compound; space group; method; formation energy [eV per atom]
Al4Ga5Zn2; P-1; DFT-r2SCAN; 0.1